Computed values

Within PBEsol, Ru2GeSi (No. 31) is found to have an electronic DOS in a window of about ±0.2 eV centered on the Fermi energy of 0.751 states/eV per atom.